First-principles data

We ran r²SCAN on orthorhombic YAgZn10 [Pmmm] and found that its ρ × λ (worst axis) is 18.8 ×10⁻¹⁶ Ω m².